Calculated properties

crystal	symmetry	system	functional	remark	surface energy γ [J m-2]
FeCuAl	P4/nmm	(100) surface, 5.8 Å film	r2SCAN	-	2.00
Hf4AlP	I422	(100) surface plane, 6.5 Å thick layer	MACE-MPA-0 (machine-learned potential)	-	2.02
Rb2ReCl6	Fm-3m	(111) surface, 11.5 Å film	HSEsol	not the ground state; doubtful: it includes the strain energy of another functional's geometry	0.07
V5Ir4Pt	P4/mmm	(101) surface, 10.7 Å film	vdW-DF3-opt1	doubtful: it includes the strain energy of another functional's geometry	3.03
ScB4	P4/mbm	(100) surface plane, 10.4 Å thick layer	SevenNet-0 (machine-learned potential)	-	2.01
cuprous oxide	Pn-3m	(311) surface plane, 6.4 Å thick layer	r2SCAN	-	0.96
CoNiAs	Pnma	(010) surface plane, 7.0 Å thick layer	MACE-MPA-0 (machine-learned potential)	-	1.45
YScSb2	Pmmn	(001) surface plane, 8.4 Å thick layer	PBEsol	-	1.14
L21 TiPd2Al	-	(110) surface plane, 15.3 Å thick layer	EAM (force field)	-	1.31
Ti2Se3	R-3c	(10-11) surface plane, 10.3 Å thick layer	HSEsol	doubtful: it includes the strain energy of another functional's geometry	0.91
CdZn4Se4Te	I-4m2	(100) surface plane, 8.2 Å thick layer	PBEsol	-	0.36
TiNi8	I4/mmm	(100) surface, 14.9 Å film	MEAM (force field)	-	2.26
PdPtGe	I-4m2	(100) surface, 7.9 Å film	PET-MAD-S 1.6 (machine-learned potential)	-	1.35
L12 YPd3	Pm-3m	(111) surface plane, 11.7 Å thick layer	MEAM (force field)	-	2.45
molybdenum diarsenide	C2/m	(010) surface plane, 6.6 Å thick layer	PBEsol	-	1.63
Ni3Te2Se4	C2/m	(110) surface plane, 3.6 Å thick layer	SOGGA	doubtful: it includes the strain energy of another functional's geometry	0.70